Simulation summary

Formula; Case; Theory; Remark; Result
β-Si3N4(0001) with a NH2 coverage of 6.0 nm⁻² and a NH coverage of 6.0 nm⁻²; etch step (*N)2(*NH)Si(NH2) + HF(g) + H2O(g) → (*N)(*NH)SiF(NH2) + *NH + H2O(g) (HF breaking the Si-N back bond (to *N), with H2O as the proton's relay), 1.50 nm² surface cell; r2SCAN+rVV10; -; "length of the newly formed Si-F bond in the product 1.63 Å; length of the newly formed N-H bond in the product 1.01 Å"
(101) surface of α-cristobalite SiO2 with a single-silanol density of 4.9 nm⁻²; "etch step (*O)3SiF + HF(g) + H2O(g) → (*O)2SiF2 + *OH + H2O(g) (HF breaking the Si-O back bond, with H2O as the proton's relay; biaxially strained by -4%), 1.50 nm² surface cell"; r2SCAN+rVV10; -; "length of the newly formed Si–F bond in the product 1.59 Å; length of the newly formed O–H bond in the product 0.97 Å"
Si0.5Ge0.5(100) with Si–OH and Ge–H on every dimer, alternating between the two sides of the row; etch step (*GeH)(*Si)2Si(OH) + HF(g) + HF(g) → (*Si)2SiF(OH) + *GeH2 + HF(g) (HF breaking the Si-Ge dimer bond, with a second HF as the proton's relay), initial coordination shell of Si: O at 1.66 Å, two Si at 2.35 and 2.36 Å, Ge at 2.47 Å, rupture of the 2.47 Å bond, supercell area 1.22 nm²; r2SCAN+rVV10; one random arrangement of the alloy; "length of the newly formed Si–F bond in the product 1.61 Å; length of the newly formed Ge–H bond in the product 1.53 Å"
Si(100)-(2×1), with one Cl on each dimer atom; etch step (*Si)2(*SiCl)SiCl + ClF3(g) → (*Si)2SiClF + *SiCl(ClF2) (ClF3 breaking the Si-Si dimer bond), 1.18 nm² cell; r2SCAN+rVV10; -; "length of the newly formed Si–F bond in the product 1.65 Å; length of the newly formed Si–Cl bond in the product 2.30 Å"